Calculated properties

With PBEsol+SOC, we obtain for Ti5Ta in #189 an electronic density of states near the Fermi level (within about 0.2 eV) of 1.478 states/eV per atom. With HSE06, we obtain for Pd5Ag2Cu2Sn3 in #44 (-1.2% uniaxial strain along [001]) a computed Eg of 0.00 eV. Calculations on chalcopyrite CuAlSe2 in I-42d (+1% uniaxial strain along [001]) with HSE06 yield a computed Eg of 2.30 eV. As measured, unstrained CuAlSe2 (chalcopyrite, I-42d) has a band gap of 2.67 eV (298 K). With PBEsol, we obtain for Rh8Cu in I4/mmm an average volume per atom of 13.5 Å3/atom. Calculations on MgZr3N4 in #139 with PBEsol yield an average volume per atom of 11.5 Å3/atom. Calculations on C6H5FN2O2 in #14 with r²SCAN+D3(BJ) yield a computed Eg of 2.73 eV. Calculations on Cr3Ge in #225 with MACE-MPA-0 (machine-learned potential) yield a vL (polycrystal) of 5.165 km s⁻¹, a shear sound speed (polycrystalline) of 2.320 km s⁻¹ and a Debye temperature from elastic constants of 338.0 K. Calculations on C27H22N2O in #2 (at 3 GPa) with HSE06+D3(BJ) yield a computed lowest direct bandgap of 2.641 eV and an orientationally averaged effective hole mass (harmonic average) of 1.841 m_0. With SOGGA11, we obtain for Ni3Ga in I4/mmm (-0.75% uniaxial strain along [110]) (remark: doubtful: the average over energy may be far from the value at the Fermi level itself, and can even change the other way) an electronic density of states near the Fermi level (within about 0.2 eV) of 1.554 states/eV per atom. With r²SCAN+D3(BJ), we obtain for ordered InTe0.25Se0.25S0.5 in #1 (Cm order with 30% unlike pairs) a relative energy vs. the Cm ordering with 50% heteroatomic pairs of 8.214 meV/atom. With HSE06, we obtain for Sr2HgAsSb in Cmc21 (-0.5% biaxial strain in the (001) plane) a longest Hg–neighbour distance in the first coordination sphere of 3.013 Å and a strain perpendicular to the (001) plane of 0.392 %. Calculations on ordered Ge0.5Sn0.5TaC in #119 with PET-MAD-S 1.6 (machine-learned potential) (remark: doubtful: it relaxed to a cell whose proportions differ from the given one's by over 8%) yield an enthalpy of formation of 0.53 eV per atom. With DD-r²SCANH, we obtain for LiTlTiF6 in P312 (+3% biaxial strain in the (0001) plane) a computed lowest direct bandgap of 7.473 eV. With v2-sregTM, we obtain for EuZnSbF in #129 (+1.5% shear strain between [001] and [100]) a net spin moment of 1.74 μ_B/atom. With SevenNet-0 (machine-learned potential), we obtain for LaPd4Zn in #187 a bulk modulus K of 129 GPa. With CHGNet 0.3.0+D3(BJ) (machine-learned potential), we obtain for C2H4N4 in P21/c a frequency of the lowest Γ-point optical mode (negative values denote imaginary frequencies) of 21.14 1/cm. With LDA, we obtain for CoIrSb2O8 in #2 (-1.5% biaxial strain in the (010) plane) an electronic density of states near the Fermi level (within about 0.4 eV) of 0.472 states/eV per atom. With LDA, we obtain for Sr3Tl in #123 (remark: doubtful: it relaxed to a cell whose proportions differ from the given one's by over 8%; without LO-TO splitting) a highest Γ-point phonon frequency of 112 1/cm. With PBEsol, we obtain for MnFe4Al3 in #123 (-2% uniaxial strain along [001]) a mean strain normal to the load axis of 0.650 %. With PBEsol, we obtain for Ru5Sn2Si in I4/mmm (remark: doubtful) an average volume per atom of 14.8 Å3/atom. With PBEsol, we obtain for LaMnIrP2 in #22 an electronic density of states near the Fermi level (within about 0.4 eV) of 0.626 states/eV per atom. Calculations on LiO2Br in #138 (+1.2% biaxial strain in the (001) plane) with HSE06+D3 yield an average volume per atom of 14.4 Å3/atom. With PBEsol+D3, we obtain for Ga2AlP3 in Cm (at 4 GPa) a computed lowest direct bandgap of 1.590 eV. With MACE-MPA-0+D3(BJ) (machine-learned potential), we obtain for Cu2SiSe3 in Cc (+1.5% biaxial strain in the (010) plane) an average volume per atom of 20.6 Å3/atom. With r²SCAN, we obtain for MgPb3TeS2Se in P1 (at 0.5 GPa) an average volume per atom of 27.3 Å3/atom. Calculations on W4Cr3 in #166 with PBEsol yield an average volume per atom of 13.9 Å3/atom. Calculations on Ti3AuIn2 in #123 (-3% biaxial strain in the (001) plane) with rMS-RPBEl yield an electronic density of states near the Fermi level (within about 0.2 eV) of 0.922 states/eV per atom and a mean biaxial stress (tension positive) of -4.601 GPa. With r²SCAN, we obtain for y-Y2Si2O7 (+1% biaxial strain in the (010) plane, other dimensions held) a computed lowest direct bandgap of 5.994 eV. Calculations on C12H16Cl4N2O6Pt in #2 with r²SCAN+D3(BJ) yield a longest C–neighbour distance in the first coordination sphere of 1.492 Å. Calculations on Ga2Al2NAs3 in #8 with PET-OMat-S (machine-learned potential) yield an average volume per atom of 19.7 Å3/atom. With PBEsol, we obtain for NaAlSiSe4 in #82 a frequency of the lowest Γ-point optical mode (negative values denote imaginary frequencies) of 60.01 1/cm, an average high-frequency dielectric constant of 5.652, a direction-averaged n(0) of 2.377 and a signed birefringence (nε − nω) of -0.037. Calculations on C2H16Ga9N in #4 with rVV10 yield a bulk modulus K of 10 GPa.